LaCl(g) + e⁻ → La(g) + Cl⁻(g); ωB97M-V//ωB97X-D3(BJ) (remark: not checked against measurements; includes a large, rough spin-orbit shift; a ground state's spin is unsure; spin-contaminated; an atom's spin-orbit lowering may be too small); thermodynamic threshold (T = 0 K) 1.52 eV
gas-phase dissociative electron attachment e⁻ + Rh(acac)(C4H6) → Rh(C4H6) + acac⁻, acac: acetylacetonato, ligand: butadiene; B2GP-PLYP-D3(BJ)//ωB97X-D3(BJ) (remark: not checked against measurements); thermodynamic threshold (T = 0 K) 1.88 eV
the gas-phase dissociative electron attachment e⁻ + SiFBrI2 → SiFI2 + Br⁻; PBE0-D3(BJ)//ωB97X-D3(BJ) (remark: not checked against measurements); thermodynamic threshold (T = 0 K) 0.46 eV
gas-phase DEA channel Bi(NH2)2 + e⁻ → Bi(NH2)⁻ + NH2; PBE0-D3(BJ)//ωB97X-D3(BJ) (remark: not checked against measurements); thermodynamic threshold (T = 0 K) 0.97 eV